We ran GGA-PBEsol on wurtzite CdO and found that its lowest optical-branch frequency at the BZ center (negative for an imaginary mode) is 55.00 cm^-1.
When Ca2HgSSe2 [Cmc21] is calculated with GGA-PBEsol, the lowest optical-branch frequency at the BZ center (negative for an imaginary mode) is 31.46 cm^-1, the ε∞ (isotropic average) is 5.845 and the polarization-averaged long-wavelength refractive index is 2.418.
We ran HSE06 on ordered La₃N₂Te₀.₅S₀.₅ [C2/m] and found that its E_f is -1.57 eV/atom.
We ran LDA on InSnF₅ [Immm] and found that its calculated min. direct gap is 2.900 eV.
When rutile SnO2 [P42/mnm] (-3.6% biaxial strain in the (100) plane) is calculated with HSE06, the length of lattice vector c is 3.074 Å, the crystallographic density Dx is 7.146 g/cm³, the nearest-neighbor distance averaged over all atoms is 2.028 Å, the shortest Sn nearest-neighbour distance is 2.028 Å, the longest center-to-vertex distance in the Sn coordination polyhedron is 2.064 Å and the strain perpendicular to the (100) plane is 4.540 %. Measurements on unstrained SnO2 (cassiterite, P42/mnm) find a density of 6.95 g/cm³ (single crystal). Measurements on unstrained SnO2 (tetragonal, P42/mnm) find a = 4.738, c = 3.187 Å.
We ran PBEsol+D3(BJ) on SbSF [Pnma] and found that its calculated VBM–CBM gap is 1.41 eV.
We ran GGA-PBEsol on ordered Ag₅Si₀.₅Ge₀.₅ [Imm2] and found that its bulk modulus is 117 GPa.
We ran HSE06 on HfSnO₄ [Cmmm] (+1% biaxial strain in (001), no Poisson relaxation) and found that its calculated VBM–CBM gap is 3.96 eV.
When AuCoS2 [P63/mmc] is calculated with GGA-PBEsol, the E_f is -0.42 eV/atom.
When TiIrMgAl [F-43m] is calculated with r2SCAN+D3(BJ)-ATM, the E_f is -0.74 eV/atom.
When Zr3RhAl3Sn2 [P-62m] is calculated with HSE06 (remark: doubtful: it includes the strain energy of another functional's geometry), the E_f is -0.66 eV/atom.
We ran r²SCAN on K₄ZnSb₂ [R-3m] (biaxially strained by +1% in the (10-10) plane) (remark: doubtful) and found that its ε∞ (isotropic average) is 4.677 and its polarization-averaged long-wavelength refractive index is 2.163.